In₃Ga₂AlP₆ (C2), (100) slab, 6.0 Å thick film; HSE06@PBE; calculated bandgap: 1.3 eV
wurtzite ZnO (P63mc), (10-10) surface, 8.5 Å film; HSE06@PBE; calculated bandgap: 2.6 eV; vs experiment: bulk ZnO (wurtzite, P63mc): band gap 3.37 eV